Computed values

At the PW91 level, TiWNi₃Al₃ (R3m) (remark: doubtful: it includes the strain energy of another functional's geometry) shows a formation energy of -0.30 eV atom⁻¹.
According to PET-MAD-S 1.6+D3(BJ) (machine-learned potential), Li₄AgF₅ (C2/m) has a formation energy of -2.76 eV atom⁻¹.
According to MACE-MPA-0 (machine-learned potential), Pb₂Zn₂S₃Se (P3m1) has a formation energy of -0.53 eV atom⁻¹.
According to rev-vdW-DF2, WSnHfSe₆ (P3m1) has a formation energy of -0.59 eV atom⁻¹.
At the LDA level, indium sulfide (In₂S₃) (R3̄m) shows a formation energy of -0.69 eV atom⁻¹. In the lab, In2S3 (I41/amd) shows a formation enthalpy of -355.6 kJ/mol (298 K).
At the LDA level, titanium monoxide (TiO) (P6₃/mmc) shows a formation energy of -2.93 eV atom⁻¹. In experiments on TiO (phase not stated), the formation enthalpy is -518.4 kJ/mol (298 K).
At the r2SCAN level, Cd5S2Se2Te (I-4m2) shows a formation energy of -0.72 eV atom⁻¹.
According to PW91, HfCu (R-3m) (remark: doubtful: it includes the strain energy of another functional's geometry) has a formation energy of 0.15 eV atom⁻¹.